## PtAgCu2 (P4/mmm), Li substituting for Ag, 1 in 8
HSE06 results
substitution energy: -0.45 eV

## rhombohedral double perovskite Ba2BiTaO6, zirconium substituting for bismuth, 1 in 4
vdW-DF3-opt1 results
remark: doubtful: it includes the strain energy of another functional's geometry
substitution energy: -4.99 eV

## N5S5Cl (C2/c), I substituting for Cl, 1 in 4
r2SCAN+D3(BJ) results
substitution energy: 0.64 eV

## In4TeS3 (Pm), Bi substituting for Te, 1 in 4
r²SCAN results
substitution energy: 1.82 eV

## intermetallic MgYIn (P31m), manganese substituting for magnesium, 1 in 9
SOGGA results
remark: doubtful: it includes the strain energy of another functional's geometry
substitution energy: 1.15 eV

## AsP (P2_1/m), germanium substituting for arsenic, 1 in 16
MACE-MPA-0 (machine-learned potential) results
remark: doubtful: it includes the strain energy of another functional's geometry
substitution energy: 0.29 eV

## AgCu2GaS4 (I-42m), Si substituting for Ga, 1 in 4
PET-MAD-S 1.6 (machine-learned potential) results
substitution energy: -0.37 eV

## SrMg4Zn (Pmma), Ag substituting for Mg (next to 6 Mg, 4 Sr and 2 Zn), 1 in 16
r2SCAN+SOC results
remark: doubtful: it includes the strain energy of another functional's geometry
substitution energy: 0.01 eV

## Pt11Al5 (P2/m), Pd substituting for Pt (site 1 of 7), 1 in 22
r²SCAN results
substitution energy: 0.10 eV

## FeSi2 (P4/mmm), Al substituting for Si, 1 in 36
r²SCAN results
substitution energy: -0.38 eV

## scheelite-type SrMoO4 (I4_1/a), scandium substituting for molybdenum, 1 in 4
revTPSS results
remark: doubtful: it includes the strain energy of another functional's geometry
substitution energy: 4.11 eV

## CsKMgPb (Pm), Ga substituting for Pb, 1 in 12
SevenNet-l3i5 (machine-learned potential) results
substitution energy: 0.75 eV

## lead cadmium telluride (Pb6CdTe7) (I4/mmm), indium substituting for lead (site 2 of 3), 1 in 12
LDA results
remark: doubtful: it includes the strain energy of another functional's geometry
substitution energy: 0.22 eV

## intermetallic ScPdNi4 (F-43m), zirconium substituting for scandium, 1 in 4
optPBE-vdW results
substitution energy: -0.25 eV

## Ti3NbC2N2 (R3m), phosphorus substituting for carbon (next to 6 Ti), 1 in 8
PBEsol results
substitution energy: 1.24 eV

## W2Ru5Co (Amm2), Zr substituting for W (site 1 of 2), 1 in 8
LDA results
remark: doubtful: it includes the strain energy of another functional's geometry
substitution energy: 0.08 eV

## fluorite-type PtAl2 (Fm-3m), indium substituting for platinum, 1 in 16
MS0 results
remark: doubtful
substitution energy: 3.17 eV

## Mg14YSn (Amm2), Cd substituting for Mg (site 4 of 7), 1 in 42
PBEsol results
substitution energy: -0.34 eV

## Nb2WSi3C6 (P3m1), tin substituting for carbon (site 1 of 6), 1 in 24
r2SCAN+SOC results
remark: doubtful: it includes the strain energy of another functional's geometry
substitution energy: 6.43 eV

## zirconium silver selenide (Zr2AgSe4) (I4_1/amd), tungsten substituting for zirconium, 1 in 8
PBEsol results
substitution energy: 3.16 eV

## intermetallic Zr2PtPdAl2 (P-6m2), gold substituting for palladium, 1 in 6
r2SCAN+SOC results
remark: doubtful
substitution energy: 0.09 eV

## In8PAs7 (Pmm2), C substituting for As (site 5 of 5), 1 in 14
HSE06 results
remark: doubtful: it includes the strain energy of another functional's geometry
substitution energy: 3.93 eV

## Mg2CdZn2O5 (I-4m2), Sb substituting for Cd, 1 in 5
HSE06 results
remark: doubtful: it includes the strain energy of another functional's geometry
substitution energy: 2.23 eV

## yttrium scandium indium nitride (YSc4In3N8) (P2/m), lutetium substituting for scandium (site 2 of 2), 1 in 12
r2SCAN+SOC results
substitution energy: 0.18 eV

## Hf4NiAl (I422), Ge substituting for Al, 1 in 4
r²SCAN results
substitution energy: -1.26 eV

## orthorhombic SrCuO2, indium substituting for strontium, 1 in 8
BEEF-vdW results
remark: doubtful: it includes the strain energy of another functional's geometry
substitution energy: 4.01 eV

## scandium iridium germanide (Sc4Ir7Ge6) (Im-3m), silicon substituting for germanium, 1 in 12
HSE06 results
substitution energy: -0.63 eV

## LaRh6Sn4 (P-6m2), Sb substituting for Sn (9-fold site), 1 in 12
MS-B86bl results
remark: doubtful: it includes the strain energy of another functional's geometry
substitution energy: -0.46 eV

## TaSn2 (P3212), Pb substituting for Sn, 1 in 18
r2SCAN+SOC results
remark: doubtful: it includes the strain energy of another functional's geometry
substitution energy: 0.76 eV

## aluminum germanide (Al8Ge) (I4/mmm), gallium substituting for aluminum (next to 11 Al and 1 Ge), 1 in 24
rMS-RPBEl results
remark: doubtful: it includes the strain energy of another functional's geometry
substitution energy: 0.00 eV

## CsCl-type TiCo, palladium substituting for titanium, 1 in 16
MS-PBEl results
remark: doubtful: it includes the strain energy of another functional's geometry
substitution energy: 0.54 eV

## barium uranium silver sulfide (Ba3UAgS6) (R-3c), protactinium substituting for uranium, 1 in 4
HSE06 results
substitution energy: -0.31 eV